EAM (force field) gives a (101̄0) slab of TaW₆ [R3̄] (10.3 Å film) a specific surface energy of 2.7 J m-2. HISS predicts that a (100) slab of Cu₂GaGeLa [P4/nmm] (4.2 Å film) (remark: doubtful: it includes the strain energy of another functional's geometry) has a specific surface energy of 1.4 J m-2. r2SCAN+rVV10 predicts that a (010) slab of double perovskite CoMnO₆Y₂ (11.1 Å film) (remark: doubtful: it includes the strain energy of another functional's geometry) has a specific surface energy of 1.7 J m-2. r²SCAN gives a (100) slab of Ag₅Cu₂ [C2/m] (14.2 Å film) a specific surface energy of 1.2 J m-2. CHGNet 0.3.0 (machine-learned potential) predicts that a (110) slab of L21 AlHfNi₂ (10.6 Å film) has a specific surface energy of 1.1 J m-2. BEEF-vdW predicts that a (001) slab of AsPtSb [P2₁/c] (9.4 Å film) (remark: doubtful: it includes the strain energy of another functional's geometry) has a specific surface energy of 0.8 J m-2. HSE gives the (010) surface of LaTaN2O [Pmc21] (11.3 Å film) a specific surface energy of 1.6 J m-2. SevenNet-0 (machine-learned potential) gives a (101̄0) slab of MgTlY [P6̄2m] (12.9 Å film) a specific surface energy of 0.8 J m-2. PET-MAD-S 1.6 (machine-learned potential) gives the (110) surface of SrPb2F6 [Immm] (10.1 Å film) a specific surface energy of 0.3 J m-2. GGA-PBEsol gives the (10-10) surface of Sc4Pd2CuIn [R-3m] (5.4 Å film) a specific surface energy of 1.4 J m-2. mBEEF predicts that a (010) slab of titanium aluminide [Pmma] (13.5 Å film) (remark: doubtful: it includes the strain energy of another functional's geometry) has a specific surface energy of 1.6 J m-2. r²SCAN predicts that a (001) slab of SnTe₈Ti₄ [F4̄3m] (11.2 Å film) (remark: doubtful) has a specific surface energy of 0.2 J m-2. HSE predicts that a (101̄0) slab of iron tetraboride [P6₃/mmc] (9.9 Å film) (remark: doubtful: it includes the strain energy of another functional's geometry) has a specific surface energy of 2.4 J m-2. PET-OMat-S (machine-learned potential) predicts that a (001) slab of GeLaPt₂ [Pnma] (8.8 Å film) has a specific surface energy of 1.0 J m-2. SevenNet-0 (machine-learned potential) gives the (100) surface of Mo2CoNi [I4/mmm] (3.7 Å film) a specific surface energy of 2.2 J m-2. r²SCAN gives the (100) surface of LaPdGeN [P4/nmm] (7.9 Å film) a specific surface energy of 1.1 J m-2. LDA gives a (112̄0) slab of CGe₉ [R3m] (5.8 Å film) (remark: doubtful: it includes the strain energy of another functional's geometry) a specific surface energy of 0.9 J m-2. GGA-PBEsol predicts that the (010) surface of NiIn2 [Fddd] (11.7 Å film) has a specific surface energy of 0.9 J m-2. GGA-PBEsol gives a (100) slab of Mg₂ScSn₃ [Cmmm] (9.0 Å film) a specific surface energy of 0.8 J m-2. vdW-DF-cx predicts that a (101̄1) slab of zirconium dibromide [R3̄] (14.5 Å film) (remark: doubtful: it includes the strain energy of another functional's geometry) has a specific surface energy of 0.1 J m-2. PET-OMat-S (machine-learned potential) predicts that a (010) slab of InSn₅ [Cmmm] (21.6 Å film) has a specific surface energy of 0.3 J m-2. rev-vdW-DF2 predicts that a (110) slab of CoMoNb₂ [Fm3̄m] (8.8 Å film) (remark: doubtful: it includes the strain energy of another functional's geometry) has a specific surface energy of 2.6 J m-2. GGA-PBEsol gives a (110) slab of Al₅CoNi₂Ru₂ [P4mm] (6.2 Å film) a specific surface energy of 2.2 J m-2. GGA-PBEsol predicts that the (100) surface of UPTe [I4/mmm] (8.0 Å film) has a specific surface energy of 1.0 J m-2.